DFT results

| Crystal | System | Theory | Remark | Thermochemical threshold energy at 0 K [eV] |
|---|---|---|---|---|
| gas-phase dissociative ionization e⁻ + Pd(NH2)(hfac) → Pd(hfac) + NH2⁺ + 2 e⁻ | hfac: hexafluoroacetylacetonato | ωB97M-V//ωB97X-D3(BJ) | not checked against measurements | 13.05 |
| gas-phase dissociative electron attachment e⁻ + Ni(OH)(iPr-amd) → Ni(OH) + iPr-amd⁻ | iPr-amd: N,N'-diisopropylacetamidinato | r2SCAN-D4//ωB97X-D3(BJ) | not checked against measurements | 2.09 |